Computed values

We ran HSE06 hybrid DFT on monoclinic RuCu$_{5}$Ni$_{4}$Co$_{4}$ (space group Pm) (remark: doubtful: it includes the strain energy of another functional's geometry) and found that its enthalpy of mixing ΔH$_{mix}$ from the R3m end members Co$_{2}$Ni$_{2}$Cu$_{3}$ and Co$_{2}$Ni$_{2}$Ru$_{3}$ is 5.962 meV per atom.